First-principles data

| Compound | Space group | System | Method | Remark | E_surf [J m-2] |
|---|---|---|---|---|---|
| Ca2MgIrO6 | P21/c | (011) surface | r2SCAN meta-GGA | - | 1.37 |
| Pd6Ag5Sn | P2/m | (001) surface | RPBE | - | 0.76 |
| GeSe2 | Fdd2 | (111) surface | r2SCAN+rVV10 | - | 0.24 |
| orthorhombic perovskite CaVO3 (021) | - | - | r2SCAN meta-GGA | perhaps lowered by a distortion | 1.07 |
| mullite-type BiMn2O5 (100) | - | - | r2SCAN meta-GGA | - | 0.80 |
| Li2AuSb | F-43m | (110) surface | r2SCAN+rVV10 | - | 0.60 |
| Bi2CuO4 (copper bismuthate) | P4/ncc, tetragonal | (102) surface plane | r2SCAN meta-GGA | - | 0.63 |
| ordered Sn0.5Ge0.5Se (010) | Pmc2_1, orthorhombic | - | r2SCAN+rVV10 | - | 0.37 |
| PdBi | P63/mmc | (11-20) surface | r2SCAN meta-GGA | - | 0.75 |
| Hf3N4 | Cmcm | (001) surface, another cut | r2SCAN meta-GGA | may be polar | 1.90 |
| T′-La2CuO4 | I4/mmm | (105) surface | r2SCAN meta-GGA | - | 0.96 |
| famatinite-type Cu3AsSe4 (102) | - | - | r2SCAN meta-GGA | - | 0.29 |
| KAg2SbS4 (101) | I-42m, tetragonal | - | r2SCAN meta-GGA | perhaps lowered by a distortion | 0.22 |
| Ir2Al3 (001) | Immm, orthorhombic | - | r2SCAN meta-GGA | - | 1.80 |
| MnFeB | C2/m | (011) surface | r2SCAN meta-GGA | - | 2.44 |
| AgGa15Ge4Sb8Te4 (20-1) | Cm, monoclinic | - | r2SCAN+rVV10 | - | 0.70 |
| Tb2Ni2Zn (013) | Immm, orthorhombic | no spin | r2SCAN meta-GGA | - | 1.34 |
| LiCu2 (210) | Fd-3m, cubic | - | r2SCAN meta-GGA | - | 1.34 |
| CaBi2Nb2O9 | Cmc21 | (110) surface | r2SCAN meta-GGA | - | 0.93 |
| TlIn5Se7 (101) | P2_1/m, monoclinic | - | r2SCAN+rVV10 | - | 0.40 |
| Nb4CrSi3 | I4/mcm | (301) surface | r2SCAN meta-GGA | - | 2.48 |
| Sr3Ga2O6 | I4/mmm | (100) surface | r2SCAN+rVV10 | - | 1.15 |
| CuAuInGaTe4 | I-4 | (100) surface | r2SCAN+rVV10 | - | 0.65 |
| Na3AlP2 (121) | Ibam, orthorhombic | - | r2SCAN meta-GGA | - | 0.46 |
| NaCuZrSe3 (100) | Pnma, orthorhombic | - | r2SCAN+rVV10 | - | 0.38 |
| α-scandium oxide hydroxide (100) | - | - | r2SCAN+rVV10 | - | 1.00 |
| La3AgN (100) | Pnma, orthorhombic | - | r2SCAN meta-GGA | - | 0.83 |
| Cd2Ge2As3P (30-1) | C2, monoclinic | - | r2SCAN+rVV10 | - | 0.76 |
| Zr5PdSb3 (11-20) | P6_3/mcm, hexagonal | - | r2SCAN meta-GGA | - | 1.46 |
| Pd8Ge2As (11-2) | C2/m, monoclinic | - | r2SCAN meta-GGA | - | 1.28 |
| Ti2Te (101) | Pnma, orthorhombic | - | DFT (PBEsol) | - | 1.30 |
| Ti6O2N (2-1-11) | P-31m, trigonal | - | r2SCAN meta-GGA | - | 1.90 |